{"compound": "aqueous Si–Si oxidation with HO2⁻ as the oxidant at the SiH(OH)-Si edge unit of a Si(100) cluster model (ten-atom Si cage, dangling bonds saturated with hydrogen)", "system": "3 additional explicit water molecules, 1 M etchant, stepwise oxidation", "method": "PBE0-D3(BJ)/SMD//B3LYP-D4", "remark": "this method missed its lab check; the change with temperature is unreliable", "base-10 logarithm of the per-bond Eyring rate in s⁻¹ at 80 °C and an etchant concentration of 1 mol L⁻¹": 6.1}
{"compound": "H3PO4-mediated Si–O bond scission in the SiO2 model cluster Si(OSiH3)(OH)2-OSiH3 in water", "system": "3 extra explicit H2O, [etchant] = 1 M, associative pathway", "method": "PBE0-D3(BJ)/SMD//B3LYP-D4", "remark": "this method missed its lab check; the change with temperature is unreliable", "base-10 logarithm of the per-bond Eyring rate in s⁻¹ at 80 °C and an etchant concentration of 1 mol L⁻¹": 1.6, "base-10 logarithm of the per-bond Eyring rate in s⁻¹ at 160 °C and an etchant concentration of 1 mol L⁻¹": 1.4}
{"compound": "aqueous cleavage of the Si-N bond of Si(SiH3)(NH2)2-NHSiH3 (a cluster model of silicon-rich nitride) by HF2⁻", "system": "3 extra explicit H2O, [etchant] = 1 M, associative pathway", "method": "LC-ωPBE-D3(BJ)/SMD//B3LYP-D4", "remark": "this method missed its lab check; the change with temperature is unreliable; probably overstates the barrier, as another protonated group would leave first; ωB97M-V's Si-N barriers are far below those from measured etch rates", "base-10 logarithm of the per-bond Eyring rate in s⁻¹ at 80 °C and an etchant concentration of 1 mol L⁻¹": 1.0}
{"compound": "In-As bond-breaking step in wet etching of InAs (modeled by the In(OH)2(H2O)-AsH2 cluster) by liquid water", "system": "model with 3 extra explicit waters, bond hydrolysis in pure water", "method": "ωB97M-V/C-PCM//B3LYP-D4", "remark": "this method missed its lab check; the change with temperature is unreliable; the metal has fewer neighbors than in many solids, so may react far more easily than its film; the metal may hold too few waters; ωB97M-V's barriers on metals are below measured ones", "per-bond log10 TST rate (rate in s⁻¹) in water alone at T = 80 °C": -4.0, "per-bond log10 TST rate (rate in s⁻¹) in water alone at T = 160 °C": -2.6}
{"compound": "HCl-mediated Ta–O bond scission in the Ta2O5 model cluster TaO(OH)2-OTaO(OH)2 in water", "system": "with 3 extra waters treated explicitly, 1 mol L⁻¹ preassembled etchant, metal first coordinates the incoming group", "method": "r2SCAN-D4/SMD//B3LYP-D4", "remark": "this method missed its lab check; the change with temperature is unreliable; rough, as its top isn't a saddle; the metal has fewer neighbors than in many solids, so may react far more easily than its film; the metal may hold too few waters; ωB97M-V's barriers on metals are below measured ones; forms with a further bridge, which can be much lower, were left out", "log10(k_Eyring/s⁻¹) per bond at 80 °C with 1 mol/L pre-associated etchant": 7.2}
{"compound": "aqueous cleavage of the Si-N bond of Si(NH2)3-NHSiH3 (a cluster model of silicon nitride) by water (helped by NH4⁺)", "system": "3 extra explicit H2O, [etchant] = 1 M, associative pathway", "method": "PBE0-D3(BJ)/SMD//B3LYP-D4", "remark": "this method missed its lab check; the change with temperature is unreliable; probably overstates the barrier, as another protonated group would leave first; ωB97M-V's Si-N barriers are far below those from measured etch rates", "base-10 logarithm of the per-bond Eyring rate in s⁻¹ at 80 °C and an etchant concentration of 1 mol L⁻¹": 5.3}
{"compound": "the aqueous cleavage of the Ge-S bond of GeH2(OH)-SGeH3 (a cluster model of GeS2) by HF", "system": "3 further explicit waters, etchant at 1 mol/L, associative path", "method": "ωB97M-V/C-PCM//B3LYP-D4", "remark": "this method missed its lab check; the change with temperature is unreliable", "base-10 logarithm of the per-bond Eyring rate in s⁻¹ at 80 °C and an etchant concentration of 1 mol L⁻¹": 0.4}
{"compound": "the aqueous cleavage of the Si-O bond of Si(OH)3-OSi(OH)3 (a cluster model of SiO2) by H3PO4", "system": "3 further explicit waters, etchant at 1 mol/L, associative path", "method": "PBE0-D3(BJ)/SMD//B3LYP-D4", "remark": "this method missed its lab check; the change with temperature is unreliable", "base-10 logarithm of the per-bond Eyring rate in s⁻¹ at 80 °C and an etchant concentration of 1 mol L⁻¹": 0.4, "base-10 logarithm of the per-bond Eyring rate in s⁻¹ at 160 °C and an etchant concentration of 1 mol L⁻¹": 0.6}
{"compound": "rupture of the Si–N linkage upon H2PO4⁻ attack on Si(NH2)2F–NHSiH3 (a molecular model of silicon nitride) in aqueous media", "system": "3 extra explicit H2O, [etchant] = 1 M, associative pathway", "method": "PBE0-D3(BJ)/SMD//B3LYP-D4", "remark": "this method missed its lab check; the change with temperature is unreliable; probably overstates the barrier, as another protonated group would leave first; rough, as its top isn't a saddle; ωB97M-V's Si-N barriers are far below those from measured etch rates", "base-10 logarithm of the per-bond Eyring rate in s⁻¹ at 80 °C and an etchant concentration of 1 mol L⁻¹": 5.6, "base-10 logarithm of the per-bond Eyring rate in s⁻¹ at 160 °C and an etchant concentration of 1 mol L⁻¹": 6.8}
{"compound": "SiF3-OSi(OH)3 + HF2⁻ + NH4⁺ reaction (aqueous, Si-O cleavage, SiO2 cluster model)", "system": "3 extra explicit H2O, [preassociated etchant] = 1 M, associative mechanism", "method": "r2SCAN-D4/SMD//B3LYP-D4", "remark": "this method missed its lab check; the change with temperature is unreliable", "log10(k_Eyring/s⁻¹) per bond at 80 °C with 1 mol/L pre-associated etchant": 9.7}
{"compound": "the aqueous cleavage of the Si-O bond of SiF2-O in the ring SiF2O(SiH2O)4 (a cluster model of SiO2) by HF with H3O⁺", "system": "3 further explicit waters, etchant at 1 mol/L, its parts already together, associative path", "method": "ωB97M-V/C-PCM//B3LYP-D4", "remark": "this method missed its lab check; the change with temperature is unreliable", "log10(k_Eyring/s⁻¹) per bond at 80 °C with 1 mol/L pre-associated etchant": 1.3}
{"compound": "the aqueous cleavage of the In-O bond of InF2(H2O)-OIn(OH)2(H2O) (a cluster model of In2O3) by HF2⁻", "system": "3 further explicit waters, etchant at 1 mol/L, a path on which the metal first binds the new group", "method": "ωB97M-V/C-PCM//B3LYP-D4", "remark": "this method missed its lab check; the change with temperature is unreliable; the metal has fewer neighbors than in many solids, so may react far more easily than its film; the metal may hold too few waters; ωB97M-V's barriers on metals are below measured ones; forms with a further bridge, which can be much lower, were left out", "base-10 logarithm of the per-bond Eyring rate in s⁻¹ at 80 °C and an etchant concentration of 1 mol L⁻¹": 3.4}
{"compound": "the aqueous cleavage of the Si-O bond of SiH(OSiH3)2-OSiH3 (a cluster model of hydrogen silsesquioxane) by water", "system": "3 further explicit waters, in pure water, associative path", "method": "r2SCAN-D4/SMD//B3LYP-D4", "remark": "this method missed its lab check; the change with temperature is unreliable", "per-bond log10 TST rate (rate in s⁻¹) in water alone at T = 80 °C": 0.7, "per-bond log10 TST rate (rate in s⁻¹) in water alone at T = 160 °C": 1.1}
{"compound": "the aqueous cleavage of the Si-Si bond of SiH3-SiH3 (a cluster model of silicon) by water (helped by H3PO4)", "system": "3 further explicit waters, etchant at 1 mol/L, direct path with no adduct", "method": "LC-ωPBE-D3(BJ)/SMD//B3LYP-D4", "remark": "this method missed its lab check; the change with temperature is unreliable", "base-10 logarithm of the per-bond Eyring rate in s⁻¹ at 80 °C and an etchant concentration of 1 mol L⁻¹": -11.4, "base-10 logarithm of the per-bond Eyring rate in s⁻¹ at 160 °C and an etchant concentration of 1 mol L⁻¹": -8.6}
{"compound": "HF2⁻-induced splitting of SiF3-OSi(OH)F2 (SiO2 model cluster) at its Si–O bond under aqueous conditions", "system": "3 extra explicit H2O, [etchant] = 1 M, associative pathway", "method": "r2SCAN-D4/SMD//B3LYP-D4", "remark": "this method missed its lab check; the change with temperature is unreliable", "base-10 logarithm of the per-bond Eyring rate in s⁻¹ at 80 °C and an etchant concentration of 1 mol L⁻¹": 9.9}
{"compound": "the aqueous cleavage of the Sn-N bond of Sn(OH)3-NHSn(OH)3 (a cluster model of the oxidised surface of a nitride of Sn) by HF2⁻", "system": "3 further explicit waters, etchant at 1 mol/L, a path on which the metal first binds the new group", "method": "ωB97M-V/C-PCM//B3LYP-D4", "remark": "this method missed its lab check; the change with temperature is unreliable; the metal has fewer neighbors than in many solids, so may react far more easily than its film; the metal may hold too few waters; ωB97M-V's barriers on metals are below measured ones; forms with a further bridge, which can be much lower, were left out", "base-10 logarithm of the per-bond Eyring rate in s⁻¹ at 80 °C and an etchant concentration of 1 mol L⁻¹": 3.1}